DFT results

At the r2SCAN level, C_N in c-boron nitride shows a minimum C–B interatomic distance in charge state 0 of 1.56 angstrom and a magnitude of the C displacement from its lattice site for defect charge 0 of 0.08 angstrom.